polar orthorhombic (Pca21) ZrO2 with Y on 12.5% of the cation sites, Ge on 6.25% of the cation sites and compensating vacancies on 3.12% of the O sites (stress-free, one quasi-random Zr26Y4Ge2O62 cell, single domain, axis 1 the long one and 3 along the polarization as counted from fluorite) was studied in DFT (PBEsol) (remark: not checked against measurements; functionals disagree widely), where its 33 component of the piezoelectric strain tensor d equals -3.6 pm/V and its clamped-film piezoelectric coefficient d33,f along c equals -2.63 pm/V. scandium-doped wurtzite GaN (33.3% of cation sites) with dopants only in alternate basal planes (Ga32Sc16N48 supercell, cell relaxed to zero stress, no domain walls) was studied in DFT (LDA) (remark: the same calculation in r2SCAN+rVV10 missed its lab check), where its 33 component of the piezoelectric strain tensor d equals 8.6 pm/V, its 31 component of the piezoelectric strain tensor d equals -3.6 pm/V, its 15 component of the piezoelectric strain tensor d equals -5.0 pm/V and its clamped-film piezoelectric coefficient d33,f along c equals 5.16 pm/V. Within DFT (r2SCAN), wz-AlN:Mg,Zr with 8.33% Mg and 8.33% Zr as percentages of all cation sites (σ = 0, monodomain, single SQS configuration, Al40Mg4Zr4N48) (remark: the same calculation in r2SCAN+rVV10 missed its lab check) is found to have a 33 component of the piezoelectric strain tensor d of 8.6 pm/V, a 31 component of the piezoelectric strain tensor d of -3.3 pm/V, a 15 component of the piezoelectric strain tensor d of -2.9 pm/V and a clamped-film piezoelectric coefficient d33,f along c of 6.10 pm/V. Within hybrid DFT (HSE06), Pca2_1 ZrO2:(Y,Sc) with 3.12% Y and 3.12% Sc on the cation sublattice and 1.56% charge-compensating V_O on the O sublattice (fully relaxed, one Zr30YScO63 special quasirandom structure (SQS), single-domain, x_1 along the long axis and x_3 along P, with P referenced to fluorite) (remark: not checked against measurements) is found to have a 33 component of the piezoelectric strain tensor d of -1.3 pm/V, a 31 component of the piezoelectric strain tensor d of -3.6 pm/V, a 32 component of the piezoelectric strain tensor d of -2.3 pm/V, a 15 component of the piezoelectric strain tensor d of -3.5 pm/V, a 24 component of the piezoelectric strain tensor d of 7.7 pm/V and a clamped-film piezoelectric coefficient d33,f along c of -3.04 pm/V.